Calculated properties

PBEsol on HSE06 bands + SOC gives NiAs-type MgSe (P63/mmc) (+1% biaxial strain in the (0001) plane) an electron mobility averaged over all directions at room temperature of 326.7 cm² V⁻¹ s⁻¹, an average electron mobility in the strained plane at room temperature of 338.9 cm² V⁻¹ s⁻¹ and a μn (300 K, normal to strain plane) of 302.2 cm² V⁻¹ s⁻¹.
HSE06+D3(BJ) predicts that TiVBr6 (P-31m) has an elastic constant C44 of 5.63 GPa, a highest Γ-point phonon frequency of the simulation cell of 329.1 cm^-1, a largest local magnetic moment (spin contribution) of 2.425 μ_B and a Hill-averaged Poisson ratio of 0.249.